compound & space group & theory & remark & result \\
\hline
Fe₅Ni₃Pt₂ & R-3m & MACE-MPA-0 (machine-learned potential) & - & volume per atom 13 Å³/atom \\
Zn2PI & P3m1 & MACE-MPA-0+D3(BJ) (machine-learned potential) & without LO-TO splitting & highest optical phonon frequency at Γ 342 cm^-1 \\